Computed values

Calculations on intermetallic TiIrCoRu (space group F-43m, no. 216) with PBEsol+SOC yield a magnetic moment per atom of 0.73 Bohr magnetons per atom.